First-principles data

Calculations on Ga5N2P2As (space group C2) (C2 order) with GGA-PBEsol (remark: doubtful: it relaxed to a cell whose proportions differ from the given one's by over 8%) yield an electron effective mass m* of 0.07 mₑ. With r²SCAN+rVV10, we obtain for HfSn2PtS8 (space group P3m1) an electron effective mass m* of 0.58 mₑ. With r2SCAN meta-GGA, we obtain for Ag3PSe4 (space group Pmn2_1) (+3% biaxial strain in the (001) plane, other dimensions held) an electron effective mass m* of 0.17 mₑ. Calculations on In3Al3As4P2 (space group Cm) with r2SCAN meta-GGA yield an electron effective mass m* of 0.13 mₑ. With r2SCAN meta-GGA, we obtain for PbCdSTe (space group R3m) an electron effective mass m* of 0.18 mₑ. Calculations on C6H11AuCl2S3 (space group P212121) (+2% uniaxial strain along [001]) with r²SCAN+D3(BJ) yield an electron effective mass m* of 2.44 mₑ. Calculations on SnBrI (space group Pnma) (+0.5% biaxial strain in the (001) plane) with r²SCAN+rVV10 yield an electron effective mass m* of 0.44 mₑ. Calculations on ordered Ta1.5Nb0.5O5 (space group Cm) (at 4 GPa) with HSE06 hybrid DFT (remark: doubtful) yield an electron effective mass m* of 0.45 mₑ. With GGA-PBEsol, we obtain for ordered In0.25Ga0.5Al0.25P (space group I-4) (remark: doubtful) an electron effective mass m* of 0.34 mₑ. Calculations on zinc(II) oxide (+2.25% shear strain between [11-20] and [1-100]) with DFT-LDA yield an electron effective mass m* of 0.15 mₑ. Experimentally, unstrained ZnO (P63mc) has an electron mass of 0.28 m_e (density-of-states). Calculations on K2CaPbCl6 (space group Fm-3m) with GGA-PBEsol yield an electron effective mass m* of 0.68 mₑ. Calculations on ordered In0.125Al0.875P0.25As0.75 (space group Pm) with LAK yield an electron effective mass m* of 0.34 mₑ. With r2SCAN meta-GGA, we obtain for ordered Hf0.125Ti0.875O2 (space group P1) (-1% uniaxial strain along [001]) an electron effective mass m* of 1.42 mₑ. Calculations on GdSbO4 (space group I4_1/a) with HSE12 yield an electron effective mass m* of 0.41 mₑ. With DFT-LDA, we obtain for Bi4Te3S3 (space group Cm) an electron effective mass m* of 0.22 mₑ. Calculations on wurtzite magnesium telluride with GGA-PBEsol yield an electron effective mass m* of 0.17 mₑ.